First-principles data

ordered KTaSe0.5S1.5 in P3m1 | GGA-PBEsol | minimum optical phonon frequency ω_min at the Γ point (imaginary modes negative): 39.44 cm⁻¹